Computed values

Hf2O in Pnnm, (001) surface, 7.9 Å film by TM => work function 3.41 eV
YPd2Ge2 in I4/mmm, (100) surface, 6.3 Å film by r2SCAN meta-GGA => work function 4.26 eV
LaYPd2In4 in Amm2, (010) surface, 11.4 Å film by WC => work function 3.54 eV
Sr6Sb3O2, (101)-oriented film, about 15 Å thick (on the ordered crystal's own axes), with C for the outermost O by DFT (PBEsol) => work function 3.39 eV
Sc4InC2S in P-6m2, (11-20) surface, 5.0 Å film by r2SCAN meta-GGA => work function 3.33 eV
CaPdCuZn in R3m, (11-20) surface, 6.4 Å film by r2SCAN+D3(BJ) => work function 3.89 eV
V3HfC4 in #166, (11-20) surface, 7.5 Å film by HSE12s => work function 3.89 eV
AgPd4Ca5 in #123, (110) surface, 9.9 Å film by HSE06 hybrid DFT => work function 2.94 eV
InRu4Hf5 in #123, (110) surface, 9.0 Å film by r2SCAN meta-GGA => work function 4.35 eV
Ag5IrCa6 in #65, (100) surface, 7.6 Å film by r2SCAN meta-GGA => work function 2.92 eV
ZnAgSr2 in #123, (110) surface, 10.9 Å film by HSE12 => work function 2.73 eV
Ti3In3Al2, (10-10) film, about 13 Å thick (on the ordered crystal's own axes), with Sn for the outermost Al by HSE06 hybrid DFT => work function 4.04 eV